Computed values

Calculations on monoclinic La4RuIr (space group C2/c, monoclinic) with r²SCAN yield a mean Bader basin volume (La) of 29.9 Å³, a mean Bader basin volume (Ru) of 33.2 Å³ and a mean Bader basin volume (Ir) of 35.0 Å³.

Calculations on rhombohedral Rb2NpW3O12 (space group R-3m, rhombohedral) with r2SCAN+U yield a sizes of spin moments (with spin-orbit coupling, Np) of 2.41 μB.

Calculations on cubic Ba2MgNbO6 (space group Fm-3m, cubic) with r²SCAN yield an interband ε2 (3 eV) of 0.06 and an interband ε2 (5 eV) of 5.5.

With r²SCAN, we obtain for orthorhombic BaIrGa4 (space group Pmma, orthorhombic) a nearest neighbours (Ir–Ga) of 2.37 Å and a nearest neighbours (Ba–Ga) of 3.32 Å.

Calculations on Cd2V2O7 (space group P-1) with r²SCAN yield a formation energy of -2.17 eV/atom.

Calculations on Bi2MgHfO6 (space group R3) with r2SCAN + spin-orbit coupling yield a valence spin splitting of 19 meV, a conduction spin splitting of 230 meV and a conduction spin splitting coefficient α of 0.98 eV Å.

With r²SCAN, we obtain for orthorhombic Zr6FeNi (space group Amm2, orthorhombic) a states at the Fermi level of 1.02 per eV per atom.

With r²SCAN, we obtain for tetragonal VNi12Al3 (space group P4/mmm, tetragonal) a volume of 10.9 Å³/atom.